Calculated properties

| Compound | Theory | Minimum adsorbate–surface C–Co distance [angstrom] | Minimum adsorbate–surface N–Co distance [angstrom] | Longest C–N bond in the adsorbed species [angstrom] | d(C–C) in the adsorbate [angstrom] |
|---|---|---|---|---|---|
| adsorbed CH₃N(C)CH₂CNCH₂ on Co(0001) | rev-vdW-DF2 | 1.81 | 1.88 | 1.46 | 1.51 |